{"formula": "Cu1 Se1 Te1", "sg": "P2₁3, no. 198", "xc": "OFR2", "electronic density of states near the Fermi level (within about 0.4 eV) [states/eV per atom]": 0.634}
{"formula": "Mg3Ag12Al", "sg": "P4/mmm", "case": "neutral Ag vacancy (site 4 of 5), 32-atom cell", "xc": "rMS-RPBEl", "electronic density of states near the Fermi level (within about 0.4 eV) [states/eV per atom]": 0.294}
{"formula": "titanium silicide TiSi", "sg": "Cmmm, no. 65", "case": "neutral missing titanium atom, periodic cell with 32 atoms", "xc": "WC", "electronic density of states near the Fermi level (within about 0.4 eV) [states/eV per atom]": 0.643}
{"formula": "La5Sn3Cl", "sg": "P63/mcm", "case": "Se substituting for Cl, 1 in 4", "xc": "hybrid DFT (HSE06)", "electronic density of states near the Fermi level (within about 0.4 eV) [states/eV per atom]": 0.606}
{"formula": "Pt1 S1 Se1", "sg": "P3m1, no. 156", "xc": "optB88-vdW", "electronic density of states near the Fermi level (within about 0.4 eV) [states/eV per atom]": 0.158}
{"formula": "ordered Sn₀.₄₃₇₅Ge₀.₃₇₅Si₀.₁₈₇₅", "sg": "P3m1, no. 156", "case": "neutral antisite tin on the germanium sublattice (site 5 of 6), periodic cell with 48 atoms", "xc": "DFT (r2SCAN)", "electronic density of states near the Fermi level (within about 0.4 eV) [states/eV per atom]": 0.129}
{"formula": "molybdenum vanadium tin sulfide Mo₂VSnS₈", "sg": "Imm2, no. 44", "xc": "DFT (r2SCAN)", "electronic density of states near the Fermi level (within about 0.4 eV) [states/eV per atom]": 0.211, "spin polarization near the Fermi level [%]": 34.63, "largest atomic spin magnetic moment [Bohr magnetons]": 1.233}
{"formula": "intermetallic Sr₃Pt₈Zn", "sg": "Cm, no. 8", "case": "neutral missing platinum atom (site 2 of 4), periodic cell with 36 atoms", "xc": "hybrid DFT (HSE06)", "electronic density of states near the Fermi level (within about 0.4 eV) [states/eV per atom]": 0.378}
{"formula": "intermetallic Ni₄AuAl₃", "sg": "P4/mmm, no. 123", "xc": "hybrid DFT (HSE06)", "electronic density of states near the Fermi level (within about 0.4 eV) [states/eV per atom]": 0.365}
{"formula": "intermetallic Ag₂Al", "sg": "P-62m, no. 189", "case": "neutral missing aluminum atom (site 1 of 2), periodic cell with 27 atoms", "xc": "hybrid DFT (HSE06)", "remark": "doubtful", "electronic density of states near the Fermi level (within about 0.4 eV) [states/eV per atom]": 0.171}
{"formula": "intermetallic Ca₂Ag₄Zn₃Al", "sg": "C222, no. 21", "xc": "WC", "remark": "doubtful", "electronic density of states near the Fermi level (within about 0.4 eV) [states/eV per atom]": 0.414}
{"formula": "Hf3TiC4", "sg": "Pmmm", "case": "neutral Ti-on-Hf antisite (site 2 of 2), 32-atom cell", "xc": "optB88-vdW", "electronic density of states near the Fermi level (within about 0.4 eV) [states/eV per atom]": 0.150}
{"formula": "copper bismuth telluride CuBi₄Te₇", "sg": "P-3m1, no. 164", "case": "substitutional tin on the bismuth site (site 2 of 2), substituted fraction x = 1/12", "xc": "r2SCAN+rVV10+SOC", "electronic density of states near the Fermi level (within about 0.4 eV) [states/eV per atom]": 0.460}
{"formula": "C1 Cr1 N1 W1", "sg": "P3m1, no. 156", "case": "substitutional phosphorus on the nitrogen site, substituted fraction x = 1/9", "xc": "DFT (PBEsol)", "electronic density of states near the Fermi level (within about 0.4 eV) [states/eV per atom]": 0.492}
{"formula": "intermetallic ZrNiGa", "sg": "P-62m, no. 189", "xc": "r2SCAN+SOC", "electronic density of states near the Fermi level (within about 0.4 eV) [states/eV per atom]": 0.434}
{"formula": "intermetallic Ti₂CoAl", "sg": "I4/mmm, no. 139", "case": "neutral antisite titanium on the cobalt sublattice, periodic cell with 32 atoms", "xc": "DFT (PBEsol)", "electronic density of states near the Fermi level (within about 0.4 eV) [states/eV per atom]": 1.063, "spin polarization near the Fermi level [%]": 2.02, "M_tot per cell [Bohr magnetons]": 2.137, "largest atomic spin magnetic moment [Bohr magnetons]": 0.515}
{"formula": "strontium bismuth phosphide Sr₄BiP₂", "sg": "I-42d, no. 122", "case": "substitutional lead on the bismuth site, substituted fraction x = 1/4", "xc": "optPBE-vdW", "electronic density of states near the Fermi level (within about 0.4 eV) [states/eV per atom]": 0.659}
{"formula": "lanthanum indium carbide La₆In₂C", "sg": "Fm-3m, no. 225", "xc": "hybrid DFT (HSE06)", "electronic density of states near the Fermi level (within about 0.4 eV) [states/eV per atom]": 0.763}
{"formula": "Y6In2NO", "sg": "Fm-3m", "case": "neutral O vacancy, 40-atom cell", "xc": "DFT (LDA)", "electronic density of states near the Fermi level (within about 0.4 eV) [states/eV per atom]": 0.544}
{"formula": "lutetium chromium oxide LuCrO₄", "sg": "I4₁/amd, no. 141", "xc": "hybrid DFT (HSE06)", "electronic density of states near the Fermi level (within about 0.4 eV) [states/eV per atom]": 0.002, "largest atomic spin magnetic moment [Bohr magnetons]": 0.863}
{"formula": "palladium boride Pd₂B", "sg": "Pnnm, no. 58", "xc": "hybrid DFT (HSE06)", "electronic density of states near the Fermi level (within about 0.4 eV) [states/eV per atom]": 0.203}
{"formula": "Ge1 Hg1 Se1", "sg": "P3m1, no. 156", "case": "substitutional cadmium on the mercury site, substituted fraction x = 1/9", "xc": "optB88-vdW", "electronic density of states near the Fermi level (within about 0.4 eV) [states/eV per atom]": 0.201}
{"formula": "Nb2 Se7 Te1 W2", "sg": "P1, no. 1", "xc": "GFN1-xTB (tight binding)", "electronic density of states near the Fermi level (within about 0.4 eV) [states/eV per atom]": 0.629}
{"formula": "intermetallic Sc₂AgGa", "sg": "P4/mmm, no. 123", "case": "neutral antisite silver on the gallium sublattice, periodic cell with 32 atoms", "xc": "hybrid DFT (HSE06)", "electronic density of states near the Fermi level (within about 0.4 eV) [states/eV per atom]": 0.512}
{"formula": "C15 NbCr2", "sg": "Fd-3m", "case": "V substituting for Nb, 1 in 8", "xc": "DFT (LDA)", "electronic density of states near the Fermi level (within about 0.4 eV) [states/eV per atom]": 1.140}
{"formula": "barium strontium platinum germanide BaSrPtGe", "sg": "R3m, no. 160", "case": "substitutional gallium on the germanium site, substituted fraction x = 1/7", "xc": "PBEsol+SOC", "electronic density of states near the Fermi level (within about 0.4 eV) [states/eV per atom]": 0.780}
{"formula": "La5PdCu2", "sg": "Fmmm", "case": "neutral Pd vacancy, 32-atom cell", "xc": "DFT (PBEsol)", "electronic density of states near the Fermi level (within about 0.4 eV) [states/eV per atom]": 1.286}
{"formula": "intermetallic LaPt₂Ni", "sg": "C2/m, no. 12", "case": "substitutional zirconium on the lanthanum site (20-fold site), substituted fraction x = 1/9", "xc": "DFT (r2SCAN)", "electronic density of states near the Fermi level (within about 0.4 eV) [states/eV per atom]": 0.671, "spin polarization near the Fermi level [%]": -16.62, "M_tot per cell [Bohr magnetons]": 3.354, "largest atomic spin magnetic moment [Bohr magnetons]": 0.480}
{"formula": "intermetallic TiCu₂Al", "sg": "P4mm, no. 99", "xc": "DFT (PBEsol)", "electronic density of states near the Fermi level (within about 0.4 eV) [states/eV per atom]": 0.463}
{"formula": "intermetallic CaLaZn", "sg": "I4mm, no. 107", "case": "neutral antisite calcium on the zinc sublattice, periodic cell with 27 atoms", "xc": "DFT (r2SCAN)", "electronic density of states near the Fermi level (within about 0.4 eV) [states/eV per atom]": 0.974}
{"formula": "CoNiCu2", "sg": "P3m1", "case": "Ga substituting for Ni (next to 3 Co, 3 Cu and 6 Ni), 25% Ga", "xc": "r2SCAN+rVV10", "electronic density of states near the Fermi level (within about 0.4 eV) [states/eV per atom]": 0.584, "spin polarization near the Fermi level [%]": -44.79, "M_tot per cell [Bohr magnetons]": 8.727, "largest atomic spin magnetic moment [Bohr magnetons]": 1.974}
{"formula": "strontium silver copper phosphide Sr₂AgCu₃P₄", "sg": "P-4m2, no. 115", "case": "neutral silver self-interstitial, periodic cell with 30 atoms", "xc": "DFT (PBEsol)", "remark": "doubtful: it relaxed to a cell whose proportions differ from the given one's by over 8%", "electronic density of states near the Fermi level (within about 0.4 eV) [states/eV per atom]": 0.308}